DFT results

formula; space group; system; theory; remark; result
Si; Fd3̄m; hafnium interstitial at the 90° Shockley partial, Burgers vector 1/6⟨112⟩, line along ⟨110⟩, glide plane (111), core structure: glide set, with the single-period reconstruction, one defect per 15.4 Å of line; DFT-r2SCAN; -; "dNN(Hf), bulk, q = +1 2.51 Å; Löwdin charge of Hf in the bulk, charge state +1 0.06 e; local magnetic moment of Hf in the bulk host, charge state +1 (Hirshfeld partitioning) 0.80 μ_B"
prereactive complex in the gas-phase abstraction reaction of WO₂Cl₂ with GeH₃ forming WO₂Cl and GeH₃Cl; -; spin-1/2 state; r2SCAN-D4//ωB97X-D3(BJ); "not checked against measurements; strong spin-orbit coupling is left out"; relative enthalpy at 298 K (vs. separated reactants) -20.9 kJ/mol